Simulation summary

Within GGA-PBEsol, cubic KGeI3 is found to have a shear modulus (VRH average) of 11.91 GPa, an E_Hill of 30.09 GPa, a c11 of 49.34 GPa, a c12 of 7.09 GPa and a c44 of 7.96 GPa.
Within GGA-PBE, FeNi5O6 (space group C2/m) (+1% isotropic strain within the (001) plane) (remark: not the ground state) is found to have a length of lattice vector a of 15.73 Å, a b of 3.027 Å, a c of 5.149 Å, a theoretical density of 6.386 g/cm^3, an average nearest-neighbour interatomic distance of 2.099 Å and a minimum first-shell coordination distance d_min of Fe of 2.077 Å.
LuScSi2O7 (space group C2) was studied in r²SCAN (remark: doubtful: it includes the strain energy of another functional's geometry), where its formation enthalpy equals -3.54 eV atom⁻¹.
InAlN2 (space group P3m1) (-1.5% isotropic strain within the (0001) plane) was studied in SevenNet-0 (machine-learned potential), where its average volume per atom equals 13.0 Å^3/atom.